{"formula": "elementary step cyclo[CH(CH3)CH2CH2CH2CH2]* → cyclo[C(CH3)CH2CH2CH2CH2]* + H* on D0₂₃-type ZrAl3(110) with Al termination", "xc": "optB88-vdW//rev-vdW-DF2", "remark": "not checked against measurements", "reaction energy at infinite separation of the adsorbed species [eV]": 0.23}
{"formula": "Si3H8* + Br* → SiH3SiH2SiH2* + HBr* on ScSi(010) (axes c < a < b) with mixed Sc/Si termination", "xc": "optB88-vdW//rev-vdW-DF2", "remark": "not checked against measurements; an adsorbate has partly split", "reaction energy at infinite separation of the adsorbed species [eV]": 2.36}